First-principles data

(111) tetragonal Cd$_8$Mg$_{27}$SiTe$_{36}$ surface (No. 115) / r²SCAN (remark: perhaps lowered by a distortion) / surface energy σ: 0.45 J m⁻²
ScRh5Al7 (Imm2), (101) surface / PBEsol / surface energy σ: 1.69 J m⁻²
AcRhSi3 (Cmcm), (011) surface / r²SCAN / surface energy σ: 1.11 J m⁻²
(10$\bar{1}$) monoclinic ClPSSeZn$_4$ surface (No. 7) / r²SCAN / surface energy σ: 0.39 J m⁻²